* (010)-oriented Ta2S5 surface (Pmmn), 22.5 Å film: DFT-PBEsol vacuum work function 5.40 eV
* Y2Ni2BiSb (R3m): DFT-PBE lattice constant a 4.544 Å, c lattice constant 22.28 Å, crystallographic density Dx 7.827 g/cc, nearest-neighbor distance averaged over all atoms 2.745 Å, shortest interatomic distance d_min 2.714 Å
* SnZnSe2 (R3m), neutral Sn self-interstitial, 28-atom cell: DFT (LDA) computed largest spacing between adjacent energy levels near the Fermi level 0.397 eV, computed gap between the highest occupied and lowest unoccupied levels 0.397 eV
* InH2F (P4/mmm), Cd at the In position, 1 in 8: DFT-PBE lattice constant a 3.773 Å, c lattice constant 4.350 Å, mean dopant-site bond length (CN = 4) 1.908 Å, volume change per atom -0.749 %
* CuGaTe2 (R3m): vdW-DF-cx (remark: doubtful: the average over energy may be far from the value at the Fermi level itself, and can even change the other way) N(E) within ~0.4 eV of EF 0.196 states/eV per atom
* GaAlPAs (Cm): DFT-PBEsol (remark: doubtful) static dielectric constant ε0 12.5
* YInAlGaO6 (R3), Zn at the In position, 1 in 4: DFT-PBE net spin magnetic moment per cell 1 μB, highest spin magnetic moment among all atomic sites 0.136 μB
* Li3Mg2 (C2/m), (100) surface, 7.2 Å film: DFT-PBE vacuum work function 3.39 eV
* In2GaN3 (P3m1), neutral In monovacancy (site 3 of 4), 36-atom cell: hybrid DFT (HSE06) (remark: doubtful) computed largest spacing between adjacent energy levels near the Fermi level 0.423 eV, net spin magnetic moment per cell 3 μB
* K2SnO3 (Pnma), neutral K monovacancy, 24-atom cell: DFT (r2SCAN) net spin magnetic moment per cell 1 μB, highest spin magnetic moment among all atomic sites 0.291 μB
* (110)-oriented NiAg surface (Pm-3m), 17.0 Å film: DFT-PBEsol N(E) within ~0.2 eV of EF 1.331 states/eV per atom, spin polarization around the Fermi energy -63.76 %, highest spin magnetic moment among all atomic sites 0.467 μB
* Cd3F2Br4 (I4/mmm): DFT-PBEsol relative permittivity εr (electronic contribution, averaged over directions) 3.366, long-wavelength refractive index n∞ averaged over polarisation directions 1.835